DFT results

Cu2Ge2Li3 (space group #166) by r2SCAN => reflectance (450 nm) 37 %, reflectance (550 nm) 43 %, reflectance (633 nm) 64 %, reflectance (650 nm) 66 %